Computed values

Compound & Functional & Energy relative to zinc blende [meV atom⁻¹] \\
\hline
wurtzite SiGe & rSCAN & 14.32 \\